DFT results

According to LAK, tetragonal SrZn₂GaSi (I4mm) (remark: doubtful: it includes the strain energy of another functional's geometry) has a formation energy of -0.35 eV per atom. According to DFT-PBEsol, orthorhombic InGa₃As₂Sb₂ (Amm2) (pressure: 6 GPa) has a lowest optical phonon at the zone centre (negative if imaginary) of 22.42 cm⁻¹. According to DFT-PBEsol, trigonal Hg₂Zn₄S₃Se₃ (P3m1) (uniaxial [0001] strain of +1%) (remark: without LO-TO splitting) has a highest zone-center phonon frequency of 324 cm⁻¹. According to r2SCAN+D4, cubic CuBC₄N₄ (P4̄3m) (uniaxial [001] strain of -1.5%) has a lowest optical phonon at the zone centre (negative if imaginary) of 76.39 cm⁻¹, a mean electronic relative permittivity of 3.141, a long-wavelength refractive index (mean over directions) of 1.772 and a birefringence (extraordinary less ordinary index) of -0.016. At the r2SCAN+SOC level, tetragonal CdAgPt₂In₂ (P4̄m2) shows a volume of 21.3 Å³ per atom. At the DFT-PBEsol level, rhombohedral CsIrSe₂ (R3m) (remark: doubtful) shows a mean electronic relative permittivity of 10.83, a mean lattice thermal conductivity at 300 K of 6.880 W/(m K), a lattice thermal conductivity across the c axis at 300 K of 9.226 W/(m K), a lattice thermal conductivity along the c axis at 300 K of 2.188 W/(m K), a mean lattice thermal conductivity at 300 K with a single isotope of each element of 7.068 W/(m K) and a long-wavelength refractive index (mean over directions) of 3.291. At the DFT-HSE06 level, Ba2SiTe4 (P21/m) shows a mean distance from Si to its 4 nearest neighbours of 2.500 Å. According to DFT-r2SCAN, tetragonal Mg₂Sc₂Cu (I4/mmm) (uniaxial [100] strain of -1.5%) has a density of 3.259 g/cm³, a mean distance to the nearest neighbour of 2.905 Å, a shortest distance from Mg to its first shell of neighbours of 3.091 Å and a longest distance from Mg to its first shell of neighbours of 3.272 Å. According to DFT-HSE06, YHfZr2 (P4/mmm) has a volume of 25.0 Å³ per atom. At the SG4 level, tetragonal Ta₄CoSi (I422) (uniaxial [110] strain of -0.8%) shows a density of states within about 0.2 eV of the Fermi level of 0.882 states/eV per atom, an energy relative to the unstrained cell of 0.955 meV/atom and a uniaxial stress, positive in tension of -2.531 GPa. At the DFT (LDA) level, Al5InAs6 (P-31m) (-2% uniaxial strain along [1-100]) shows a density of states within about 0.4 eV of the Fermi level of 0.304 states/eV per atom, an energy relative to the unstrained cell of 1.594 meV/atom and a uniaxial stress, positive in tension of -1.459 GPa. At the DFT-HSE06 level, zinc-blende ZnSe (F-43m) (+1.5% uniaxial strain along [111]) shows a computed smallest direct gap of 2.357 eV. In experiments on unstrained ZnSe (F-43m), the band gap is 2.7 eV (bulk).